Calculated properties

water-induced Ge–H bond rupture in Ge(SiH3)F2–H, a cluster model for SiGe, in aqueous solution, pure water, 3 explicit water molecules added, via the associative pathway / ωB97M-V/SMD//B3LYP-D4 (remark: this method missed its lab check; the change with temperature is unreliable; ωB97M-V's barriers for Ge and SiGe are far above those from measured etch rates) / effective activation Gibbs energy at 80 °C (maximum rise above the lowest preceding minimum, reactants included) 127.5 kJ mol⁻¹ / log10 of the reaction rate per bond in 1/s from the Eyring equation for pure water at 80 °C -6.0 / effective activation Gibbs energy at 160 °C (maximum rise above the lowest preceding minimum, reactants included) 140.0 kJ mol⁻¹ / log10 of the reaction rate per bond in 1/s from the Eyring equation for pure water at 160 °C -3.9
aqueous cleavage of the Ga-O bond of Ga(OH)2(H2O)-OSn(OH)3 (a cluster model of an oxide of In, Ga, Zn or Sn, such as IGZO or ITO) by OH⁻, 3 additional explicit water molecules, 1 M etchant, hydrolysis / ωB97M-V/SMD//B3LYP-D4 (remark: this method missed its lab check; the change with temperature is unreliable; the metal has fewer neighbors than in many solids, so may react far more easily than its film; the metal may hold too few waters; ωB97M-V's barriers on metals are below measured ones; forms with a further bridge, which can be much lower, were left out) / effective activation Gibbs energy at 80 °C (maximum rise above the lowest preceding minimum, reactants included) 22.9 kJ mol⁻¹ / log10 of the per-bond transition state theory rate in s⁻¹ at 80 °C in 1 M etchant 9.5
aqueous oxidation of the Si-Si bond of Si(BH3⁻)(SiH3)(OH)-SiH3 (a cluster model of silicon with boron) by peracetic acid, oxidation by a one-step mechanism, 1 mol dm⁻³ etchant, 3 explicit water molecules added / ωB97M-V/SMD//B3LYP-D4 (remark: this method missed its lab check; the change with temperature is unreliable) / effective activation Gibbs energy at 80 °C (maximum rise above the lowest preceding minimum, reactants included) 120.3 kJ mol⁻¹ / log10 of the per-bond transition state theory rate in s⁻¹ at 80 °C in 1 M etchant -4.9
aqueous Si(OH)F2-CH2SiH3 + HF reaction (Si-C cleavage, SiC or SiCO cluster model), associative pathway, 3 additional explicit waters, etchant concentration 1 mol/L / ωB97M-V/SMD//B3LYP-D4 (remark: this method missed its lab check; the change with temperature is unreliable) / effective activation Gibbs energy at 80 °C (maximum rise above the lowest preceding minimum, reactants included) 156.1 kJ mol⁻¹ / log10 of the per-bond transition state theory rate in s⁻¹ at 80 °C in 1 M etchant -10.2
Si-N bond breaking by H2O (NH3-assisted, aqueous, Si3N4 cluster model SiF3-NHSiH3), associative pathway, 3 additional explicit waters, etchant concentration 1 mol/L / ωB97M-V/SMD//B3LYP-D4 (remark: this method missed its lab check; the change with temperature is unreliable; ωB97M-V's Si-N barriers are far below those from measured etch rates) / effective activation Gibbs energy at 80 °C (maximum rise above the lowest preceding minimum, reactants included) 36.4 kJ mol⁻¹ / log10 of the per-bond transition state theory rate in s⁻¹ at 80 °C in 1 M etchant 7.5
aqueous cleavage of the Ge-Si bond of GeH-Si at a corner of a ten-atom cage cut from silicon and capped with H, as on a (111) face, with Si elsewhere (a cluster model of SiGe) by HF2⁻, with 3 extra water molecules treated explicitly, 1 mol L⁻¹ etchant, direct pathway involving no adduct / ωB97M-V/SMD//B3LYP-D4 (remark: this method missed its lab check; the change with temperature is unreliable; ωB97M-V's barriers for Ge and SiGe are far above those from measured etch rates) / effective activation Gibbs energy at 80 °C (maximum rise above the lowest preceding minimum, reactants included) 177.7 kJ mol⁻¹ / log10 of the per-bond transition state theory rate in s⁻¹ at 80 °C in 1 M etchant -13.4
solution-phase Si-Si bond oxidation of Si(OH)3-SiH3 (Si cluster model, oxidizer: H2O2, solvent: water), 6 additional explicit water molecules, 1 M etchant, stepwise oxidation / ωB97M-V/SMD//B3LYP-D4 (remark: this method missed its lab check; the change with temperature is unreliable) / effective activation Gibbs energy at 80 °C (maximum rise above the lowest preceding minimum, reactants included) 106.3 kJ mol⁻¹ / log10 of the per-bond transition state theory rate in s⁻¹ at 80 °C in 1 M etchant -2.9
Si-H oxidation of Si(OH)2F-H by HO2⁻(aq), 3 additional explicit water molecules, 1 M etchant, stepwise oxidation / ωB97M-V/SMD//B3LYP-D4 (remark: this method missed its lab check; the change with temperature is unreliable; probably too high, as this functional overestimates saddles with a long O-O bond) / effective activation Gibbs energy at 80 °C (maximum rise above the lowest preceding minimum, reactants included) 69.8 kJ mol⁻¹ / log10 of the per-bond transition state theory rate in s⁻¹ at 80 °C in 1 M etchant 2.5